With hybrid DFT (HSE06), we obtain for C-doped monoclinic HfO2 (P21/c) with 6.25% of cation sites substituted (relaxed lattice parameters and positions (zero stress), one Hf30C2O64 SQS, no configurational averaging) (remark: not checked against measurements) a shortest cell edge in the pseudocubic setting of 5.147 Å, a length of the middle pseudocubic axis of 5.155 Å and a long-axis lattice parameter of the pseudocubic cell of 5.309 Å.